According to r2SCAN+rVV10//rev-vdW-DF2, PH₃ on Si-terminated CoSi₂(111) (remark: the same calculation in rev-vdW-DF2 missed its lab check) has an adsorbate binding energy (negative = attractive) of -1.57 eV.
At the HSE06 on r2SCAN geometries level, a Ga atom (with a share of the trapped electrons; neighbours O at 1.78, 1.92 and 2.02 Å; nearest metal Ga at 2.34 Å; 3.4 Å from the defect) at interstitial H (charge -1; as a hydroxyl; nearest metals Ga at 2.5 Å, In at 2.7 Å, In at 3.0 Å, In at 3.0 Å and In at 3.3 Å) in amorphous In-Ga-Zn oxide (In:Ga:Zn = 3:1:1) (remark: such values missed their lab check; a learned potential made the glass; it may ionize in a larger cell; metals trap two of the electrons, and in HSE06 such forms are almost never as stable as charge +1; includes a lasting rearrangement of the glass) shows a ⁷¹Ga QCC (C_Q) of -40.8 MHz and a quadrupolar asymmetry parameter η_Q of 0.47.
At the RPBE//r2SCAN+rVV10 level, the etch step (*N)2(*NH)SiF + HF(g) + HF(g) → (*N)2SiF2···*NH2 + HF(g) (HF adding across the Si-N back bond (to *NH), with a second HF as the proton's relay) on β-phase Si₃N₄ (0001) surface functionalized with OH at 6.0 groups/nm² and NH at 6.0 groups/nm² (simulation box with 1.50 nm² in-plane area) (remark: not checked against measurements; the surface is metastable, as it has a lower form) shows a ΔE_ads of the co-adsorbed reactant pair (negative if favorable) of -0.51 eV, a net energy change from isolated reactants to isolated products of 0.81 eV, an energy of the adsorbed products relative to the separated reactants of 0.45 eV and a desorption energy of the gas-phase product of 0.36 eV.
According to r2SCAN ΔSCF on r2SCAN+rVV10 geometries, an O atom (bonded to N) of intact adsorbed N2O on Ir(111)-(2×2) with 0.25 ML of O in fcc sites (surface coverage 0.98 nm⁻²) (remark: not checked against measurements; at best metastable, as a reacted form is lower) has an O 1s binding energy plus the adsorbate-free surface's work function minus the 1s binding energy of O bonded to N in gaseous N₂O of -2.69 eV, an initial-state contribution to the O 1s core-level shift relative to O bonded to N in gas-phase N₂O, with the work function of the adsorbate-free surface added of 0.99 eV and a final-state contribution to the O 1s core-level shift relative to O bonded to N in gas-phase N₂O, with the work function of the adsorbate-free surface added of -3.68 eV.
At the ωB97M-V//ωB97X-D3(BJ) level, the gas-phase dissociation MoCpMe(CO)3⁺ → MoCp(CO)3⁺ + CH3 (remark: not checked against measurements) shows a fragmentation energy at 0 K of 1.86 eV.
According to HSE06 + Boltzmann transport with a constant mean free path, Hf5Si3 (space group P63/mcm) (r2SCAN structure) (remark: not checked against measurements) has a relative resistivity change in a transverse magnetic field (orbital effect, averaged over three axes, B times mean free path of 100 T nm) of 2.1 %, a relative resistivity change in a transverse magnetic field (orbital effect, averaged over three axes, B times mean free path of 1000 T nm) of 38 %, a longitudinal orbital magnetoresistance Δρ/ρ at Bℓ = 100 T nm, averaged over three axes of 0.80 % and a longitudinal orbital magnetoresistance Δρ/ρ at Bℓ = 1000 T nm, averaged over three axes of 12 %.
According to PBE0-D3(BJ)//ωB97X-D3(BJ), the gas-phase dissociative electron attachment e⁻ + Li(dmae) → Li⁻ + dmae (dmae: 2-dimethylaminoethoxo) (remark: not checked against measurements) has a thermochemical onset at 0 K of 3.43 eV.
At the scalar-relativistic ωB97M-V level, an isolated system of one neutral scandium atom and one neutral antimony atom (state: lowest found, energy reference: free atoms) (remark: not checked against measurements) shows an E_int at R = 2 Å of 1.592 eV, an E_int at R = 2.2 Å of -0.578 eV and an E_int at R = 2.4 Å of -1.221 eV.
According to PBEsol, P segregated to the (213̄1) twin boundary of hcp Ru (1 solute atom per 0.93 nm²) (remark: only its sign in r2SCAN was checked against measurements) has a Rice-Wang embrittlement energy per solute atom, signed negative for embrittlers and positive for cohesion enhancers, solute not redistributed after cleavage of -1.13 eV.
According to DD-r2SCAN, a C interstitial defect (Cᵢ) in AlN (net magnetization 0 μB (q = +2), 1 μB (q = +1), metastable geometry for q = +2) (remark: other motions may carry the capture; the carrier changes its orbital on the way; one vibration describes it poorly; such barriers missed their lab check, and real ones can be far lower) has a Marcus activation energy for electron capture by the defect in charge state +2 of 1.14 eV.
At the ωB97M-V//r2SCAN+rVV10 level, the etch step (*Si)GeH(OH)2 → *SiH + Ge(OH)2(g) (Ge(OH)2 leaving) on Si(111) with every top Si atom bearing a single H (periodic surface cell, 1.15 nm² in area) (remark: r2SCAN+rVV10 missed its lab check on desorption) shows an overall reaction energy to the desorbed products of 0.58 eV and a desorption energy (E_des) of the gas-phase product of 0.21 eV.
At the transition-state theory on PBE0-D3(BJ) level, the gas-phase reaction Mg(dmap)2 + H2O → Mg(OH)(dmap) + Hdmap (dmap: 1-dimethylamino-2-propoxo) (remark: not checked against measurements; the saddle lies below the separated products; the reactants first form a complex; the barrier from the reactants' complex may be much higher) shows a log10 of the effective first-order rate constant in s⁻¹ for 100 Pa of coreactant at 200 °C of 2.3, a log10 of the effective first-order rate constant in s⁻¹ for 100 Pa of coreactant at 300 °C of 3.7 and a log10 of the effective first-order rate constant in s⁻¹ for 100 Pa of coreactant at 400 °C of 4.7.
At the ωB97X-D3(BJ) level, gaseous COS (name: carbonyl sulfide) shows a mode 1 harmonic frequency (4 modes sorted low to high) of 544 cm⁻¹, a mode 2 harmonic frequency (4 modes sorted low to high) of 545 cm⁻¹, a mode 3 harmonic frequency (4 modes sorted low to high) of 899 cm⁻¹ and a mode 4 harmonic frequency (4 modes sorted low to high) of 2155 cm⁻¹.
At the rev-vdW-DF2//r2SCAN+rVV10 level, an inhibitor layer of 1-octanethiol (bound by OctSH → C8H17S* + ½ H2) on bare W(110) surface (1.48 nm² of surface per supercell) (remark: r2SCAN+rVV10 missed its lab check on layers' densities and losses) shows an incremental reaction energy per molecule from 0 to 0.7 molecules per nm² of -2.97 eV, an incremental reaction energy per molecule from 0.7 to 1.3 molecules per nm² of -3.06 eV, an incremental reaction energy per molecule from 1.3 to 2 molecules per nm² of -2.83 eV, an incremental reaction energy per molecule from 2 to 2.7 molecules per nm² of -2.51 eV, an incremental reaction energy per molecule from 2.7 to 3.4 molecules per nm² of -2.65 eV and an incremental reaction energy per molecule from 3.4 to 4 molecules per nm² of -3.31 eV.
According to r2SCAN-D4//ωB97X-D3(BJ), the unimolecular decomposition of AgCl(C₂H₄)(g) to Ag(C₂H₄)(g) and Cl(g) (remark: not checked against measurements) has a D_0 of 4.34 eV.
According to r²SCAN, a Ga vacancy near the interface of Al2O3 on GaN(0001) (4.2 Å into the GaN from interface 2, the N face, (000-1), of GaN against Al2O3, at a site bonded to 4 N, Fermi level at the VBM of GaN, against α-Ga) (remark: one site in one model; the defect moves or rebonds away from this site; not converged with the cell's size; an unsure charge correction; not checked against measurements) has a defect formation energy in charge state +4 of 6.83 eV.
At the transition-state theory on RPBE//r2SCAN+rVV10 level, the etch step *NbF3 + *F → NbF4(g) (the Nb is an adatom, and takes F from the terrace) on Nb(110) with 3.3×10¹⁴ F/cm² on its terrace (periodic surface cell, 1.23 nm² in area) (remark: not checked against measurements; a higher saddle may lie on the way; the initial surface has a lower form; the products lie above the transition state) shows a log10(k [s⁻¹]) of the activated step at 25 °C of 9.0, a log10(k [s⁻¹]) of the activated step at 250 °C of 11.0 and a log10(k [s⁻¹]) of the activated step at 600 °C of 12.1.
At the ωB97X-D3(BJ) level, gaseous SeH(SiH3)⁻ (doublet, anion of: hydrido(silyl)selenium) (remark: the ion is at best metastable) shows a zero-point energy correction of 0.793 eV, a harmonic wavenumber of the lowest-frequency vibration of 152 cm⁻¹ and a maximum harmonic vibrational wavenumber of 2470 cm⁻¹.
According to LDA on r2SCAN+rVV10 geometries, a zero-bias junction of w-Al₀.₆₇Sc₀.₃₃N(0001) with Ti-terminated TiN(111) on both sides (10-cation-plane alloy slab with ordered zigzag chains of the minor cation, TiN in the NaCl structure epitaxially strained to the slab, atomically abrupt contacts, no domain walls) (remark: the same calculation in HSE06 missed its lab check; the electrode is strained by up to 5.6%) has an electron Schottky barrier height with polarization pointing away from the interface of 0.50 eV, a conduction-band offset from the electrode Fermi level (P toward the interface) of 1.45 eV, a hole Schottky barrier height with polarization pointing away from the interface of 2.34 eV and a hole SBH at the interface on the head side of the polarization vector of 1.39 eV.
According to RPBE, Si replacing W at the (211) twin in C11b-structured WSi₂ (one antisite atom per 0.85 nm²) (remark: not checked against measurements) has an E_seg at the most stable segregation site, relative to a substitutional site in bulk WSi₂ (negative if bound) of -2.24 eV.
According to rev-vdW-DF2//r2SCAN+rVV10, tetrakis(dimethylamido)hafnium adsorbed on a full inhibitor layer of pyridine (bound by pyridine → C5H4N* + ½ H2; 4.7 per nm²) on bare Cu(111) surface (1.48 nm² of surface per supercell) (remark: not checked against measurements) has a molecular E_ads, negative for exothermic adsorption of -0.55 eV.
At the CCSD(T)//ωB97X-D3(BJ) level, the gas-phase dissociative ionization e⁻ + tBuBr → tBu⁺ + Br + 2 e⁻ (parent molecule: tert-butyl bromide) shows a thermochemical onset at 0 K of 9.79 eV.
At the r2SCAN ΔSCF level, a Ni interstitial defect (Niᵢ) in zincblende SiGe (space group F4̄3m) (an ordered alloy, charge 0, atom: Si with 1 Ni at 2.30 Å and 4 Ge at 2.39 to 2.46 Å, 2.3 Å from the defect) (remark: such values missed their lab check; one k-point can split like atoms by about 0.3 eV; the frozen core may make Si's shifts 10 to 20% too large) shows a Si 2p core-electron binding energy shift (ΔCEBE) relative to the pristine lattice of -0.05 eV, an initial-state Si 2p binding-energy shift with respect to the pristine crystal of -0.03 eV and a core-hole screening component of the silicon 2p XPS chemical shift vs. the defect-free crystal of -0.02 eV.
According to r2SCAN+rVV10 with HSE06 band edges + a hydrogenic model with r2SCAN's band mass, Hf on In's site in zinc-blende InP (space group F-43m) (in the growth that favours it most, with chemical potentials relative to the elements of -2.2 eV for Hf and 0 eV for In) (remark: not checked against measurements) has a formation energy at the VBM for charge state 0 of 2.30 eV.